First-principles data

[DFT (PBE)] SrFe2As2 in I4/mmm, (101) surface, 11.3 Å film (remark: doubtful): surface energy = 0.92 J/m²
[PBE+D3(BJ)] MgZnCl4 in C2/m, sheet, 2-layer-thick film: mean distance to the nearest neighbour = 2.481 Å, height between the outermost atoms = 8.662 Å, mean spacing of the layers = 5.891 Å
[r²SCAN+D3(BJ)] Sr2PH in P3m1, (11-20) face, 8.8 Å slab: calculated band gap = 1.61 eV
[DFT-LDA] ferroelectric LiNbO3 in R3c, (11-20) surface, 10.1 Å film: electron affinity = 4.17 eV [experiment: LiNbO3 (R3c): electron affinity = 1.5 eV]
[DFT-LDA] C40 TaSi2 in P6222, (0001) surface, 10.9 Å film: work function = 4.41 eV [experiment: TaSi2 (P6222): work function = 4.71 eV (298 K)]
[DFT (PBEsol)] gallium bismuthide in P4/nmm, (100) face, 11.7 Å slab: density of states within about 0.2 eV of the Fermi level = 0.448 states/eV per atom
[DFT (PBEsol)] HfSnS4, (110) film, roughly 8 Å in thickness, a {100} face of the cubic parent, outermost sulfur substituted with oxygen: mean distance to the nearest neighbour = 2.316 Å, height between the outermost atoms = 6.003 Å, distance from a replaced site to the nearest atom of the rest of the film = 1.890 Å
[PET-OMat-S (machine-learned potential)] CoNi3Si8 in Cmmm, neutral Ni vacancy (site 2 of 2), 24-atom cell, μi = μi(pure element): defect formation energy = 2.60 eV